formula & system & method & remark & result \\
\hline
Si-terminated NiSi2(111) with one Ni atom 3.8 Å below the surface replaced by I & I relaxes off the site & rev-vdW-DF2 & a host atom moved far off its site; metastable, as a structure with a displaced host atom lies lower & height of I above the clean surface's top atoms -2.75 Å; displacement of I from the lattice site 1.06 Å; distance from I to the nearest Si 2.53 Å; Bader charge of I -0.34 e; largest displacement of a host atom 1.22 Å \\
I_W in W(100) (site depth 4.6 Å) & - & rev-vdW-DF2 & - & height of I above the clean surface's top atoms -4.59 Å; displacement of I from the lattice site 0.05 Å; distance from I to the nearest W 2.76 Å; Bader charge of I -0.42 e; largest displacement of a host atom 0.09 Å \\
one I-for-Si substitution 3.2 Å deep in Mo3Si(110) with Si termination & - & rev-vdW-DF2 & - & height of I above the clean surface's top atoms -3.18 Å; displacement of I from the lattice site 0.06 Å; distance from I to the nearest Mo 2.71 Å; Bader charge of I -0.61 e; largest displacement of a host atom 0.19 Å \\
ferromagnetic Ni(111) slab with one I-for-Ni substitution 4.0 Å below the surface & - & rev-vdW-DF2 & - & height of I above the clean surface's top atoms -3.93 Å; displacement of I from the lattice site 0.08 Å; distance from I to the nearest Ni 2.53 Å; Bader charge of I 0.11 e; change in the slab's magnetic moment -2.6 μB; largest displacement of a host atom 0.20 Å \\
I in place of one Rh atom 3.7 Å below the Rh(100) surface & - & rev-vdW-DF2 & - & height of I above the clean surface's top atoms -3.67 Å; displacement of I from the lattice site 0.07 Å; distance from I to the nearest Rh 2.75 Å; Bader charge of I 0.32 e; largest displacement of a host atom 0.13 Å \\
I_Ru in Ru(0001) (site depth 4.2 Å) & - & rev-vdW-DF2 & - & height of I above the clean surface's top atoms -4.18 Å; displacement of I from the lattice site 0.02 Å; distance from I to the nearest Ru 2.74 Å; Bader charge of I 0.10 e; largest displacement of a host atom 0.12 Å \\
substitutional I at the Al site 4.2 Å below the Al/Ni-terminated NiAl(110) surface & - & rev-vdW-DF2 & - & height of I above the clean surface's top atoms -4.06 Å; displacement of I from the lattice site 0.10 Å; distance from I to the nearest Ni 2.61 Å; distance from I to the nearest Al 2.96 Å; Bader charge of I -0.29 e; largest displacement of a host atom 0.23 Å \\
I in place of one Ir atom 1.8 Å below the Ir(100) surface & I relaxes off the site & rev-vdW-DF2 & the real surface reconstructs, unlike this one; metastable, as the impurity lies over 1 eV lower away from the site & height of I above the clean surface's top atoms -0.86 Å; displacement of I from the lattice site 0.96 Å; distance from I to the nearest Ir 2.53 Å; Bader charge of I 0.53 e; largest displacement of a host atom 0.43 Å \\